Computed values

With DFT (r2SCAN), we obtain for the Zr_Hf–S_O complex in monoclinic HfO2 (charge state 0, at the O site coordinated by 3 Hf at 2.04–2.14 Å) a net Bader charge of one oxygen atom located 2.1 Å from the centre of the defect of -1.35 e, an O Bader charge averaged over 2 atoms located 2.2 Å from the center of the defect of -1.33 e, a net Bader charge of one oxygen atom located 2.5 Å from the centre of the defect of -1.30 e, a net Bader charge of one hafnium atom located 2.7 Å from the centre of the defect of 2.54 e, a net Bader charge of one hafnium atom located 2.8 Å from the centre of the defect of 2.54 e and a net Bader charge of one oxygen atom located 3.1 Å from the centre of the defect of -1.29 e.